Compound	Symmetry	System	Theory	Remark	Result
glassy InGaZnO4	-	Ga atom (neighbours O at 1.82, 1.82, 1.87 and 1.89 Å; nearest metal Ga at 2.93 Å; 2.61 Å from the defect) at interstitial H (charge +1; as a hydroxyl; nearest metals Ga at 2.4 Å, Zn at 2.6 Å, Ga at 2.6 Å, Ga at 3.1 Å and Zn at 3.1 Å)	LAK ΔSCF on r2SCAN geometries	not checked against measurements; a learned potential made the glass; without the cell's charged background, about 0.2 eV higher per unit of positive charge	Ga 2p core-level binding energy shift relative to the Ga average in the defect-free film 0.48 eV
amorphous In-Ga-Zn oxide (In:Ga:Zn = 1:1:4)	-	Ga atom (with a share of the trapped electrons; neighbours O at 1.98, 2.04, 2.06 and 2.09 Å; nearest metal Zn at 2.57 Å; 1.59 Å from the defect) at an O vacancy (charge 0; the missing O was bonded to 1 In, 1 Ga and 2 Zn; nearest metals Ga at 1.6 Å, Zn at 1.7 Å, In at 2.4 Å, Zn at 2.6 Å and Zn at 3.3 Å)	r2SCAN ΔSCF	not checked against measurements; a learned potential made the glass	Ga 2p core-level binding energy shift relative to the Ga average in the defect-free film -0.26 eV
amorphous Ga-Zn-O with Ga:Zn = 2:1	-	Ga atom (with a share of the trapped electrons; neighbours O at 1.88, 1.90 and 1.95 Å; nearest metal Ga at 2.40 Å; 2.98 Å from the defect) at an O vacancy holding one H (charge -1; as H on metal; the missing O was bonded to 3 Ga; nearest metals Ga at 1.9 Å, Ga at 1.9 Å, Ga at 2.3 Å, Zn at 3.2 Å and Ga at 3.3 Å)	LAK ΔSCF on r2SCAN geometries	not checked against measurements; a learned potential made the glass; metals trap two of the electrons, and in HSE06 such forms are almost never as stable as charge +1; without the cell's charged background, about 0.2 eV higher per unit of positive charge	Ga 2p core-level binding energy shift relative to the Ga average in the defect-free film -0.60 eV
amorphous Al2O3 on an amorphous InGaZnO4 substrate	-	Ga atom (bonded to 4 O at 1.77 to 1.93 Å; 5.9 Å from the defect's centre; 2.2 Å into the amorphous InGaZnO4 from the interface) at C on O's site with added H (charge +3; 0.3 Å into the amorphous InGaZnO4 from the interface) in a stack	r2SCAN ΔSCF on HSE06 geometries	atoms' shifts narrowly missed their lab check; one small model of the interface; includes a wider rearrangement of the stack; atoms move off their sites; a lower structure may be missing	Ga 2p core-level shift relative to the same atom in the defect-free structure 0.37 eV
amorphous mixed oxide of indium, gallium and zinc in the atomic proportions 1:4:1	-	Ga atom (with a share of the trapped electrons; neighbours O at 1.94, 2.01, 2.06 and 2.10 Å; nearest metal Ga at 2.44 Å; 1.48 Å from the defect) at an O vacancy holding one H (charge -1; as H on metal; the missing O was bonded to 3 Ga; nearest metals Ga at 1.5 Å, Ga at 1.6 Å, Ga at 2.1 Å, Ga at 2.7 Å and Ga at 3.4 Å)	r2SCAN ΔSCF	not checked against measurements; a learned potential made the glass; metals trap two of the electrons, and in HSE06 such forms are almost never as stable as charge +1; without the cell's charged background, about 0.2 eV higher per unit of positive charge	Ga 2p core-level binding energy shift relative to the Ga average in the defect-free film -0.66 eV
amorphous In-Ga-O with In:Ga = 1:1	-	Ga atom (with a share of the trapped electrons; neighbours O at 1.86, 1.88 and 1.89 Å; nearest metal Ga at 2.45 Å; 1.58 Å from the defect) at an O vacancy (charge 0; the missing O was bonded to 1 In and 2 Ga; nearest metals Ga at 1.4 Å, Ga at 1.6 Å, In at 2.6 Å, In at 3.8 Å and In at 3.9 Å)	LAK ΔSCF on r2SCAN geometries	not checked against measurements; a learned potential made the glass	Ga 2p core-level binding energy shift relative to the Ga average in the defect-free film -0.51 eV
Al2SiO5 film on the GaN(0001) substrate	-	Ga atom (bonded to 1 O at 1.90 Å and 3 N at 1.92 to 1.95 Å; 0.9 Å into the GaN from the interface at the Ga face (0001) of GaN) in a stack	HSE06 ΔSCF	atoms' shifts narrowly missed their lab check; one small model of the interface	Ga 2p core-level shift with respect to the mean binding energy in the GaN interior 0.24 eV
bixbyite In2O3	Ia-3, cubic	gallium–hydrogen complex (Ga_In–H_i), charge +1, on the In site with 6 O at 2.13 to 2.23 Å, atom: Ga with 5 O at 1.89 to 2.09 Å, part of the defect	PBEsol ΔSCF on r2SCAN geometries	such values missed their lab check, which had only other elements	Ga 2p core-level binding energy shift relative to substitutional Ga on the In site in charge state 0 0.54 eV